First-principles data

Within r²SCAN, Cl on the Sc site at the Σ5 (210)[001] symmetric tilt grain boundary of L1_2 Al3Sc (areal solute density 0.89 atoms/nm²) (remark: not checked against measurements) is found to have a most-stable-site segregation energy, bulk Al3Sc same-site reference, negative when bound of -1.32 eV.